First-principles data

Calculations on indium incorporated on the aluminum sublattice (In_Al) (site 1 of 3) in Al4Pt3IrY2 [P-4m2] (sublattice concentration 1/16) with PET-OMAD-S (machine-learned potential) yield a substitution energy E_sub of 0.98 eV.

Calculations on Al substituting for Ni in hcp Ni [P63/mmc] (1 in 36) with r2SCAN meta-GGA (remark: doubtful) yield a substitution energy E_sub of -1.51 eV.

Calculations on La substituting for Ba in BaPbSn2O6 [Pmm2] (1 in 4) with r2SCAN meta-GGA yield a substitution energy E_sub of -0.79 eV.

Calculations on bismuth incorporated on the hafnium sublattice (Bi_Hf) in Hf2Ge [I4/mcm] (sublattice concentration 1/16) with HSE06 hybrid DFT (remark: doubtful: it includes the strain energy of another functional's geometry) yield a substitution energy E_sub of 2.65 eV.

With PET-OMat-S+D3(BJ) (machine-learned potential), we obtain for antimony incorporated on the silicon sublattice (Sb_Si) in CuBa2Si2O7 [P-42_1m] (sublattice concentration 1/8) a substitution energy E_sub of 5.43 eV.

With MACE-MPA-0 (machine-learned potential), we obtain for Zn substituting for Al in MgLa3Al2 [P4/mmm] (1 in 8) a substitution energy E_sub of 0.06 eV.

Calculations on cobalt incorporated on the palladium sublattice (Co_Pd) (next to 8 Pd and 4 Ti) in Pd6TiSc [P4/mmm] (sublattice concentration 1/24) with GGA-PBEsol (remark: doubtful) yield a substitution energy E_sub of 0.89 eV.

Calculations on selenium incorporated on the tellurium sublattice (Se_Te) (next to 6 Te) in PbTe3 [P4/nmm] (sublattice concentration 1/24) with r²SCAN+rVV10+SOC (remark: doubtful: it includes the strain energy of another functional's geometry) yield a substitution energy E_sub of 0.09 eV.